Relaxed structures from a DFT study of an O vacancy near the interface of orthorhombic Hf0.5Zr0.5O2(100) on amorphous Al2O3

They can include metastable forms and reference structures, such as a clean host or a free molecule. Learned potentials proposed many of the starting structures, and made any amorphous part.

A periodic cell (Al108Hf50O361Zr50), relaxed in HSE06:
569
Lattice="11.3553 11.343 0 -11.2586 11.343 0 0 0 24.4208" pbc="T T T"
O 7.177 15.282 0.039
O -7.682 8.164 0.116
O 3.567 8.187 0.103
O -3.804 8.715 0.115
O -6.815 10.763 0.084
O 4.511 10.765 0.098
O -5.038 12.904 0.12
O 6.321 12.882 0.123
O 1.406 3.401 0.162
O -2.677 6.117 0.165
O 1.441 14.739 0.173
O 4.766 15.825 0.239
O -6.495 15.903 0.171
O -2.657 17.504 0.168
O 7.525 9.019 0.383
O -1.223 10.078 0.379
O 10.088 10.111 0.414
O -2.31 13.511 0.436
O -0.158 6.472 0.507
O -9.479 10.996 0.519
O 1.826 10.996 0.506
O 9.079 13.544 0.507
O -0.137 17.812 0.527
Zr 6.5 10.986 0.913
Zr -4.882 11.067 0.942
Zr 4.173 6.428 1.013
Zr -2.427 4.253 1.146
Zr -9.333 12.99 1.124
Zr 1.971 12.984 1.132
Zr -2.407 15.629 1.136
Zr 4.204 17.708 1.052
Zr -0.192 8.32 1.228
Zr -0.144 19.68 1.234
Hf 1.096 5.082 1.403
Hf 1.121 16.414 1.418
Hf -3.747 7.224 1.502
Hf -8.049 9.729 1.46
Hf 3.271 9.751 1.468
Hf -1.38 11.965 1.539
Hf 5.615 14.339 1.464
Hf -5.699 14.372 1.455
Hf -3.69 18.65 1.483
Hf 9.951 11.995 1.575
O -7.464 13.199 1.785
O 3.83 13.173 1.806
O -3.142 10.971 1.957
O -0.643 4.082 2.082
O 5.961 6.21 2.085
O 1.546 8.638 2.072
O 8.185 11.075 2.051
O -0.626 15.384 2.054
O 1.596 19.958 2.075
O -5.375 6.219 2.246
O -1.851 7.939 2.409
O -1.771 19.3 2.446
O 0.449 1.17 2.499
O 2.815 5.683 2.491
O -6.208 10.222 2.457
O 5.12 10.216 2.474
O 0.47 12.495 2.481
O -3.943 14.777 2.523
O 2.849 16.996 2.515
O 7.372 14.761 2.553
O -7.448 8.014 2.743
O 3.875 8.025 2.719
O -5.204 12.585 2.716
O 1.646 3.436 2.78
O -2.936 5.681 2.793
O 6.093 12.592 2.753
O 1.668 14.764 2.791
O -2.889 17.048 2.783
O -0.747 10.309 2.865
O -0.672 21.66 2.885
O 0.393 6.446 3.082
O -4.194 8.568 3.098
O -8.64 10.962 3.111
O 2.662 10.963 3.11
O 0.439 17.755 3.099
O 7.136 8.552 3.164
O -1.861 13.135 3.186
O 9.484 13.166 3.234
O -6.363 15.346 3.165
O 4.94 15.312 3.196
Zr -2.499 9.665 3.708
Zr 8.83 9.685 3.731
Zr -6.901 11.982 3.73
Zr 4.411 11.99 3.733
Zr -0.134 2.92 3.782
Zr 2.13 7.447 3.768
Zr -0.111 14.247 3.771
Zr -4.655 16.502 3.816
Zr 2.167 18.778 3.791
Zr -4.71 5.129 3.853
Hf 3.095 4.109 4.096
Hf -1.409 6.377 4.067
Hf -5.964 8.647 4.086
Hf 5.343 8.676 4.086
Hf -10.477 10.914 4.109
Hf 0.816 10.905 4.094
Hf -3.687 13.197 4.071
Hf 7.627 13.179 4.07
Hf 3.137 15.436 4.106
Hf -1.371 17.738 4.074
O 5.45 6.614 4.641
O -3.557 11.136 4.628
O -8.039 13.39 4.62
O 3.256 13.384 4.633
O -1.26 4.364 4.677
O -5.833 6.625 4.713
O 0.973 8.877 4.651
O 7.756 11.125 4.672
O -1.233 15.702 4.655
O 1.026 20.22 4.66
O 0.179 1.301 5.128
O 2.432 5.842 5.1
O -2.071 8.109 5.079
O -6.591 10.397 5.109
O 4.705 10.407 5.126
O 0.209 12.637 5.113
O -4.308 14.91 5.139
O 2.482 17.177 5.119
O -2.022 19.467 5.108
O 7.007 14.879 5.171
O 1.347 3.563 5.407
O -3.193 5.835 5.378
O -7.728 8.129 5.389
O 3.58 8.135 5.376
O -0.913 10.379 5.438
O 5.879 12.643 5.4
O -5.426 12.652 5.38
O 1.378 14.899 5.411
O -3.149 17.197 5.367
O -0.855 21.727 5.45
O -0.154 6.593 5.802
O -4.653 8.873 5.795
O 6.621 8.864 5.822
O -9.177 11.112 5.829
O 2.11 11.107 5.826
O -2.399 13.394 5.812
O 8.917 13.388 5.835
O -6.892 15.658 5.822
O 4.42 15.654 5.832
O -0.109 17.934 5.807
Zr -2.547 4.09 6.409
Zr 4.241 6.375 6.389
Zr -0.283 8.64 6.398
Zr -4.782 10.907 6.389
Zr 6.522 10.907 6.409
Zr -9.291 13.146 6.405
Zr 2.012 13.139 6.403
Zr -2.503 15.447 6.395
Zr 4.291 17.711 6.409
Zr -0.234 19.984 6.412
Hf 0.972 5.157 6.717
Hf -3.53 7.425 6.709
Hf -8.033 9.702 6.745
Hf 3.272 9.708 6.742
Hf -1.27 11.971 6.717
Hf 10.041 11.972 6.731
Hf -5.756 14.231 6.734
Hf 5.555 14.223 6.744
Hf 1.02 16.495 6.721
Hf -3.48 18.78 6.715
O 6.087 6.277 7.236
O -0.713 4.003 7.31
O -5.215 6.279 7.261
O 1.545 8.61 7.302
O -2.982 10.845 7.315
O 8.328 10.844 7.335
O -7.464 13.084 7.308
O 3.836 13.081 7.314
O -0.675 15.348 7.302
O 1.596 19.953 7.311
O 0.473 1.127 7.728
O 2.743 5.689 7.683
O 0.51 12.469 7.72
O -3.991 14.772 7.73
O 2.788 17.022 7.702
O -1.77 7.963 7.754
O -6.245 10.217 7.789
O 5.056 10.217 7.806
O 7.319 14.766 7.751
O -1.718 19.308 7.77
O -2.845 5.68 7.989
O -7.398 7.964 8.009
O 3.91 7.968 8
O -0.654 10.215 8.031
O -5.108 12.508 8.043
O -2.801 17.029 7.983
O -0.6 21.557 8.041
O 1.627 3.405 8.057
O 6.197 12.505 8.055
O 1.665 14.746 8.059
O 0.397 6.307 8.447
O -4.124 8.531 8.449
O 7.184 8.528 8.459
O -8.6 10.825 8.499
O 2.701 10.828 8.496
O -1.843 13.127 8.475
O 9.471 13.128 8.489
O -6.344 15.341 8.481
O 4.962 15.34 8.49
O 0.443 17.649 8.45
Zr -0.18 2.872 9.05
Zr -4.665 5.162 9.011
Zr 2.139 7.386 9.002
Zr -6.854 11.928 9.05
Zr -0.14 14.214 9.044
Zr -4.618 16.508 9.001
Zr 2.185 18.727 9.011
Zr -2.447 9.715 9.077
Zr 8.862 9.718 9.088
Zr 4.447 11.93 9.056
Hf -10.462 10.815 9.3
Hf 0.838 10.814 9.294
Hf 3.121 3.998 9.371
Hf -1.407 6.391 9.352
Hf -5.905 8.573 9.408
Hf 5.398 8.579 9.407
Hf -3.637 13.19 9.415
Hf 7.672 13.191 9.424
Hf 3.163 15.344 9.371
Hf -1.361 17.737 9.355
O -5.91 6.538 9.835
O 5.397 6.539 9.826
O 0.954 8.812 9.922
O 1.004 20.155 9.929
O -1.207 4.372 10.01
O -3.578 11.17 9.979
O 7.732 11.172 9.993
O -8.04 13.312 9.955
O 3.262 13.315 9.958
O -1.167 15.714 10.003
O 2.48 5.734 10.226
O 2.523 17.076 10.237
O 0.219 1.195 10.292
O 0.263 12.538 10.287
O -4.2 14.938 10.319
O 7.106 14.936 10.332
O -1.994 8.117 10.409
O -1.945 19.461 10.419
O -3.222 5.884 10.547
O -6.549 10.334 10.506
O 4.755 10.337 10.516
O -3.177 17.229 10.545
O -0.984 10.434 10.63
O 10.323 10.436 10.637
O 1.325 3.482 10.726
O -7.766 8.059 10.669
O 3.543 8.061 10.664
O -5.504 12.694 10.729
O 5.8 12.695 10.734
O 1.367 14.825 10.726
O -4.514 8.896 11.009
O 6.791 8.899 11.014
O -0.169 6.615 11.175
O -9.183 10.926 11.197
O 2.122 10.925 11.197
O -2.356 13.364 11.164
O 8.954 13.366 11.172
O -6.878 15.574 11.236
O 4.426 15.575 11.239
O -0.124 17.956 11.179
Zr -9.382 12.9 11.533
Zr 1.92 12.9 11.531
Zr 4.107 6.275 11.635
Zr -0.238 8.754 11.645
Zr -2.632 15.499 11.65
Zr 4.153 17.617 11.641
Zr -0.19 20.097 11.65
Zr -2.681 4.155 11.657
Zr -4.787 10.858 11.704
Zr 6.519 10.859 11.709
Hf 0.791 5.048 11.893
Hf 0.841 16.39 11.899
Hf -3.429 7.412 11.96
Hf -3.381 18.756 11.962
Hf -7.915 9.534 12.119
Hf 3.395 9.535 12.12
Hf -1.252 11.949 12.176
Hf 10.056 11.95 12.184
Hf -5.944 14.063 12.245
Hf 5.358 14.063 12.248
O -5.403 6.838 12.342
O 5.906 6.836 12.342
O -0.858 4.123 12.667
O 2.352 5.921 12.725
O -2.864 10.677 12.704
O 8.441 10.683 12.722
O -0.814 15.461 12.664
O 2.401 17.263 12.733
O 1.509 8.532 12.789
O -7.854 13.316 12.78
O 3.445 13.315 12.782
O 1.554 19.872 12.794
O 0.383 1.642 12.928
O 0.427 12.984 12.926
O -4.162 14.718 12.966
O 7.143 14.712 12.967
O -2.999 5.699 13.1
O -1.632 8.077 13.114
O -0.186 10.347 13.108
O -2.944 17.042 13.1
O -1.584 19.426 13.121
O -0.137 21.692 13.113
O -6.107 9.786 13.18
O 5.206 9.781 13.191
O -5.158 12.246 13.223
O 6.139 12.244 13.228
O -7.494 7.697 13.437
O 3.816 7.694 13.429
O -3.92 8.249 13.828
O 7.388 8.249 13.833
O -1.882 1.965 13.913
O 1.359 3.871 13.92
Al -5.68 7.795 13.891
Al 5.627 7.799 13.891
O -8.442 10.428 13.908
O 2.873 10.428 13.909
O -1.839 13.307 13.912
O 1.398 15.216 13.918
Al -0.346 2.976 13.953
Al 2.11 7.154 14.046
Al -0.302 14.316 13.954
Al -2.637 9.5 14.072
Al 8.665 9.503 14.087
Al 2.152 18.497 14.051
Al 2.875 2.895 14.207
Al 1.201 9.905 14.194
Al 2.914 14.239 14.208
O -6.856 15.128 14.157
O 4.442 15.13 14.157
Al 1.243 21.246 14.202
Al -3.348 14.061 14.369
Al 7.959 14.055 14.367
O 0.305 6.367 14.466
O 0.349 17.706 14.463
Al -3.633 5.724 14.748
Al -1.141 7.344 14.727
Al -3.578 17.064 14.745
Al -1.086 18.696 14.725
O -5.386 6.068 14.794
O 5.931 6.07 14.796
Al -4.871 11.667 14.854
Al 6.435 11.658 14.855
Al -7.103 9.93 15.014
Al 4.207 9.932 15.025
Al 4.473 5.168 15.21
O -3.539 10.541 15.249
Al 4.509 16.512 15.21
O 1.585 8.415 15.287
O 7.765 10.536 15.274
O 1.616 19.757 15.294
O -3.217 4.124 15.42
Al 0.954 4.96 15.407
O 2.756 5.809 15.36
O -1.279 9.041 15.384
O -3.164 15.468 15.434
Al 0.993 16.303 15.411
O 2.789 17.153 15.364
O -1.233 20.388 15.394
O -6.04 8.514 15.491
O 5.264 8.506 15.498
O 7.046 13.137 15.506
O -4.276 13.155 15.508
O -0.51 3.86 15.597
O -10.544 10.96 15.645
O 0.774 10.96 15.634
O -8.943 13.435 15.565
O 2.346 13.444 15.566
O -0.465 15.198 15.602
O -2.396 6.592 15.727
O -2.342 17.941 15.723
O -6.259 11.307 15.81
O 5.057 11.303 15.826
O -8.082 9.916 16.533
O 3.23 9.921 16.543
Al -9.625 12.232 16.52
Al 1.679 12.234 16.526
Al -0.302 9.951 16.574
Al -0.264 21.297 16.591
Al -1.946 3.962 16.669
Al -1.892 15.293 16.69
Al -3.105 10.281 16.939
O 4.446 4.893 16.965
Al -5.198 8.131 17
Al 6.111 8.126 17.007
Al 2.196 8.627 16.952
Al 8.186 10.29 16.97
O 4.473 16.236 16.963
Al 2.229 19.976 16.96
O 1.156 5.23 17.223
Al -3.943 13.321 17.207
Al 7.363 13.315 17.206
O 1.183 16.589 17.231
O -2.243 2.306 17.303
O -3.464 8.61 17.317
O 7.847 8.609 17.324
O -2.196 13.642 17.328
O -4.67 6.443 17.43
O -1.51 10.874 17.415
O 9.789 10.882 17.446
O -4.602 17.784 17.44
Al 2.912 5.657 17.483
Al -6.986 10.979 17.495
Al 4.326 10.977 17.514
Al 2.945 17.006 17.483
Al -2.703 18.207 17.62
Al -2.762 6.864 17.663
O -3.988 11.61 17.723
O 0.44 1.358 17.763
O 3.076 7.376 17.781
O 0.699 9.155 17.803
O 7.322 11.62 17.774
O 0.482 12.684 17.771
O 3.115 18.724 17.78
O 0.731 20.498 17.821
O -5.973 9.401 17.928
O 5.338 9.388 17.938
O -8.489 11.962 17.862
O 2.834 11.985 17.86
O 6.473 14.553 17.898
Al -5.327 16.198 17.938
Al 5.969 16.191 17.916
O -2.329 5.066 17.989
O -4.822 14.551 17.95
O -2.273 16.424 17.996
Al 10.132 12.509 18.245
O -0.996 7.141 18.256
Al -1.186 12.476 18.284
O -0.978 18.507 18.287
Al 0.2 5.847 18.594
Al 0.227 17.208 18.605
O -6.218 11.605 19.013
O 5.091 11.558 19.059
Al -9.645 12.415 19.177
Al 1.673 12.443 19.174
O 3.086 5.336 19.3
Al 0.02 8.329 19.297
O 3.135 16.694 19.305
Al 0.041 19.68 19.334
Al -4.373 11.42 19.432
O 1.193 6.998 19.486
Al 6.942 11.418 19.499
O 1.232 18.353 19.492
Al -6.316 9.216 19.616
Al 4.996 9.221 19.63
O 1.659 2.832 19.743
O -3.343 6.795 19.726
O 1.713 14.207 19.737
O -5.436 16.262 19.707
O 5.883 16.271 19.682
O -1.128 2.112 19.787
O -0.471 4.729 19.775
Al 3.031 7.249 19.766
O -8.097 9.199 19.844
O 3.21 9.209 19.85
O -1.046 13.491 19.788
O -0.435 16.113 19.815
O -3.356 18.121 19.845
Al 3.082 18.589 19.761
O -6.329 7.476 19.873
O 4.958 7.472 19.898
O -2.412 11.532 19.908
Al -2.283 5.131 19.959
O -10.808 11.173 19.982
O 0.52 11.185 19.976
O 8.824 11.513 20.014
Al -2.251 16.505 20.003
O -1.497 8.893 20.136
Al 3.045 3.864 20.231
Al 3.097 15.227 20.245
O -1.484 20.22 20.222
O -3.208 3.695 20.319
Al -5.019 6.449 20.348
O -4.875 10.001 20.349
O -4.406 12.933 20.313
O -6.823 14.142 20.303
O 4.482 14.158 20.33
O -3.153 15.046 20.316
Al 0.07 3.199 20.413
Al 6.229 6.427 20.429
O 6.465 9.952 20.376
Al -6.856 12.392 20.439
O 6.847 12.959 20.365
Al 0.133 14.578 20.425
Al -4.983 14.657 20.41
O -8.533 11.876 20.515
O 2.781 11.903 20.513
Al 4.467 12.402 20.463
Al 6.305 14.707 20.474
Al -2.64 13.328 20.614
Al 8.634 13.316 20.648
Al 2.035 10.253 20.739
Al -1.047 10.573 20.657
Al 10.231 10.58 20.692
Al -9.27 10.229 20.752
O 0.796 8.95 20.964
O 0.841 20.291 20.979
Al -2.416 7.688 21.145
Al -2.432 19.026 21.247
O -1.999 5.988 21.568
O -1.98 17.327 21.64
O 2.972 7.187 21.79
O 3.067 18.523 21.806
O 2.515 4.284 21.927
O -6.273 11.618 21.949
O 2.559 15.654 21.937
O -3.573 8.703 22.048
O 5.03 11.589 21.958
O 0.209 2.765 22.122
O -4.903 6.248 22.085
Al 6.296 10.214 22.122
Al -4.992 10.289 22.1
O 0.284 14.131 22.133
O 7.615 8.556 22.238
O -5.005 14.67 22.247
O -5.095 17.492 22.197
O 6.258 14.844 22.289
O 0.452 6.346 22.441
Al 0.261 8.106 22.402
O -8.534 10.088 22.42
O 2.727 10.127 22.425
O -1.028 10.564 22.409
O 10.284 10.574 22.439
O -2.461 13.375 22.373
O 8.786 13.415 22.415
Al 0.284 19.484 22.425
O 0.494 17.727 22.458
Al 2.113 5.891 22.633
O -6.017 8.886 22.551
O 5.204 8.864 22.551
Al 2.154 17.26 22.648
Al -7.72 8.548 22.808
Al 3.498 8.566 22.798
Al 1.786 2.973 22.911
O -1.449 7.986 22.895
Al 1.861 14.335 22.926
O -1.419 19.363 22.948
Al -4.725 7.776 23.116
Al -7.625 11.471 23.108
Al 3.688 11.474 23.126
Al -1.252 6.003 23.292
Al 6.352 7.65 23.27
O 7.442 10.892 23.297
Al -5.246 16.078 23.294
Al -1.203 17.36 23.324
Al -1.118 2.48 23.431
Al -2.461 9.585 23.401
O -3.875 10.886 23.365
O -8.517 12.946 23.381
O 2.804 12.957 23.398
Al -3.869 13.721 23.439
Al -1.047 13.826 23.413
Al 7.323 13.813 23.384
Al 6.109 16.31 23.414
Al 8.808 9.601 23.469
O -1.258 4.237 23.784
O 0.807 8.934 23.822
Al 0.249 10.677 23.812
O -1.228 15.581 23.794
O 0.852 20.297 23.844
Al 0.287 22.038 23.834
O -0.137 1.113 24.236
O -0.113 12.441 24.231
O -5.369 6.677 24.343
O 2.443 5.821 24.351
O -4.121 15.262 24.415
O 2.465 17.17 24.373
